MoCl5* + H* → MoCl4* + HCl* over Mo(321) at an H precoverage of 10.8 per nm², surface cell area 1.11 nm² by r2SCAN+rVV10//rev-vdW-DF2 (remark: the same calculation in rev-vdW-DF2 missed its lab check on clean surfaces' barriers; it may split as it lands; the barrier may be far too high, as the path may not begin at the reactant's lowest pose; the layer rearranges into a higher form than its reference, and a lower one may exist; the path's real top is probably higher; only an estimate, as no saddle converged) → activation barrier from the separately adsorbed reactants 2.30 eV
step in which adsorbed N2H4 and adsorbed Cl react to give adsorbed NH2NH and adsorbed HCl on Rh(100) by r2SCAN+rVV10//rev-vdW-DF2 (remark: the same calculation in rev-vdW-DF2 missed its lab check; only an estimate, as no saddle converged; a reactant or product has no intact minimum) → activation barrier from the separately adsorbed reactants 1.83 eV
surface reaction ZrCl4* + H* → ZrCl3* + HCl* on D0₂₃-structured ZrAl3(110) terminated by Al by RPBE//rev-vdW-DF2 → activation barrier from the separately adsorbed reactants 2.30 eV
ZrBr4* + SiCl3* → ZrBr3* + SiBrCl3* on Si-terminated ZrSi2(021), indexed in the c < a < b setting by RPBE//rev-vdW-DF2 (remark: close to its periodic image, so may depend on the cell's size; only an estimate, as no saddle converged; further bonds break past the saddle) → activation barrier from the separately adsorbed reactants 1.62 eV
TiCl4* + Si* → SiCl* + TiCl3* on Ti5Si3(0001) (mixed Si/Ti termination) by r2SCAN+rVV10//rev-vdW-DF2 (remark: the same calculation in rev-vdW-DF2 missed its lab check; run without spin, with rev-vdW-DF2's change with spin added; the program warned about an electronic state; only an estimate, as no saddle converged) → activation barrier from the separately adsorbed reactants 0.75 eV
NiCl2* + Al* -> AlCl* + NiCl* step on the Al-terminated NiAl(100) slab by rev-vdW-DF2 (remark: this method missed its lab check; the saddle is only one stage's, and another may be higher; DFT didn't follow the whole path) → activation barrier from the separately adsorbed reactants 0.68 eV
Langmuir–Hinshelwood step Ta(CH3)3Cl2* + H* → Ta(CH3)2Cl2* + CH4* on H-precovered (13.8 H per nm²), Si-terminated TaSi2(10-12), surface cell area 1.53 nm² by rev-vdW-DF2 (remark: this method missed its lab check on clean surfaces' barriers; the surface itself rearranges; the layer rearranges into a higher form than its reference, and a lower one may exist) → activation barrier from the separately adsorbed reactants 1.28 eV
Langmuir–Hinshelwood step Si2H6* + I* → SiH3SiH2* + HI* on I-precovered (5.2 I per nm²), Si-terminated NbSi2(10-12), surface cell area 1.53 nm² by RPBE//rev-vdW-DF2 (remark: the surface itself rearranges; an adsorbed state may be short-lived; the barrier may be too high, as the path starts above the reactants' lowest state; the layer rearranges into a higher form than its reference, and a lower one may exist) → activation barrier from the separately adsorbed reactants 3.52 eV
reaction ScCp2* + H* → Sc(Cp)* + CpH* on Sc/Si-terminated ScSi(010) (axes c < a < b) by rev-vdW-DF2 (remark: this method missed its lab check; the path's real top is probably higher; only an estimate, as no saddle converged) → activation barrier from the separately adsorbed reactants 2.46 eV
reaction Ni(EtCp)* + H* → Ni* + EtCpH* on Al-terminated Ni2Al3(10-11), EtCpH: 1-ethylcyclopentadiene by optB88-vdW//rev-vdW-DF2 (remark: the same calculation in rev-vdW-DF2 missed its lab check; the surface itself rearranges; the saddle is only one stage's, and another may be higher; DFT didn't follow the whole path) → activation barrier from the separately adsorbed reactants 2.74 eV
the reaction RhCl(CO)2* + H* → Rh(CO)2* + HCl* on Si-terminated MnP-type RhSi(011) (axes b < a < c) precovered with 12.6 H per nm², 1.58 nm² cell by RPBE//rev-vdW-DF2 (remark: the layer rearranges into a higher form than its reference, and a lower one may exist; it may split as it lands) → activation barrier from the separately adsorbed reactants 1.22 eV
Langmuir–Hinshelwood step H2* + Cl* → HCl* + H* on Cl-precovered (8.5 Cl per nm²) Co/Si-terminated CoSi(100), surface cell area 1.17 nm² by r2SCAN+rVV10//rev-vdW-DF2 (remark: the same calculation in rev-vdW-DF2 missed its lab check on clean surfaces' barriers; the surface itself rearranges; the layer rearranges into a higher form than its reference, and a lower one may exist; the barrier may be too high, as the path starts above the reactants' lowest state; the slab's lower magnetic state isn't used) → activation barrier from the separately adsorbed reactants 0.79 eV
reaction Ni(acac)2* + H* → Ni(acac)* + Hacac* on Ni/Si-terminated NiSi(010) (axes b < a < c), Hacac: acetylacetone (enol), acac: acetylacetonate by rev-vdW-DF2 (remark: this method missed its lab check; the surface itself rearranges; a lower minimum lies just before the saddle; only an estimate, as no saddle converged) → activation barrier from the separately adsorbed reactants 1.13 eV
reaction Ru(chd)(CO)3* + O* → Ru(cyclo[CH2CHCHCHCHCH])(CO)3* + OH* on Ru(10-15), chd: 1,3-cyclohexadiene by RPBE//rev-vdW-DF2 (remark: the barrier may be far too high, as the path may not begin at the reactant's lowest pose) → activation barrier from the separately adsorbed reactants 2.00 eV
Al(C2H5)3* + CuI* → Al(C2H5)3I* + Cu* step on the (001) facet of the η2 phase of CuAl with Al/Cu termination, Miller indices referred to axes b < c < a by optB88-vdW//rev-vdW-DF2 (remark: the same calculation in rev-vdW-DF2 missed its lab check; only an estimate, as no saddle converged) → activation barrier from the separately adsorbed reactants 0.52 eV
the reaction Al(CH3CH(CH2)CH3)2* + RuF5* → Al(CH3CH(CH2)CH3)2F* + RuF4* on Al-terminated RuAl(100) by optB88-vdW//rev-vdW-DF2 (remark: the same calculation in rev-vdW-DF2 missed its lab check; a lower minimum lies just before the saddle; only an estimate, as no saddle converged) → activation barrier from the separately adsorbed reactants 0.16 eV
surface reaction Mo(OH)Cl4* + H* → MoCl4* + H2O* on the Si-terminated Mo5Si3(110) surface by rev-vdW-DF2 (remark: this method missed its lab check; the barrier may be far too high, as the path may not begin at the reactant's lowest pose; only an estimate, as no saddle converged; further bonds break past the saddle) → activation barrier from the separately adsorbed reactants 1.83 eV
elementary step (CH3C5H4)* + O* → cyclo[C(CH2)CHCHCHCH]* + OH* on the Ir(100) surface by rev-vdW-DF2 (remark: this method missed its lab check; the barrier may be too low, as DFT didn't follow the whole path) → activation barrier from the separately adsorbed reactants 0.67 eV
surface reaction HfF4* + SiCl3* → HfF3* + SiCl3F* on the Si-terminated HfSi(210) surface (axes b < c < a) by optB88-vdW//rev-vdW-DF2 (remark: the same calculation in rev-vdW-DF2 missed its lab check; further bonds break past the saddle; the top lies below the separated reactants or products) → activation barrier from the separately adsorbed reactants 1.46 eV
Zn(C2H5)2_ads + WOF4_ads → Zn(C2H5)2F_ads + WOF3_ads over W(110) by RPBE//rev-vdW-DF2 (remark: only an estimate, as no saddle converged; further bonds break past the saddle) → activation barrier from the separately adsorbed reactants 2.48 eV
the reaction Si3H8* + Br* → SiH3SiH2SiH2* + HBr* on Si-terminated hexagonal MoSi2(10-11) by r2SCAN+rVV10//rev-vdW-DF2 (remark: the same calculation in rev-vdW-DF2 missed its lab check; the surface itself rearranges) → activation barrier from the separately adsorbed reactants 1.98 eV
Co(N,N,N',N'-tetramethylethylenediamine)Cl2* + SiI3* → Co(N,N,N',N'-tetramethylethylenediamine)Cl* + SiClI3* on Si-terminated CoSi2(111), tmeda: tetramethylethylenediamine by rev-vdW-DF2 (remark: this method missed its lab check; close to its periodic image, so may depend on the cell's size; the path may rise further; the barrier may be far too high, as the path may not begin at the reactant's lowest pose; only an estimate, as no saddle converged) → activation barrier from the separately adsorbed reactants 1.77 eV
step in which adsorbed CHCCHCHCHO and adsorbed O react to give adsorbed CHCCHCHCO and adsorbed OH on Pt(111) by rev-vdW-DF2 (remark: this method missed its lab check) → activation barrier from the separately adsorbed reactants 1.37 eV
reaction NiCp(NO)* + H* → Ni(NO)* + CpH* on Si-terminated NiSi2(111) precovered with 7.8 H per nm², surface cell area 1.15 nm² by r2SCAN+rVV10//rev-vdW-DF2 (remark: the same calculation in rev-vdW-DF2 missed its lab check on clean surfaces' barriers; the layer rearranges into a higher form than its reference, and a lower one may exist; the surface itself rearranges; DFT didn't follow the whole path) → activation barrier from the separately adsorbed reactants 1.13 eV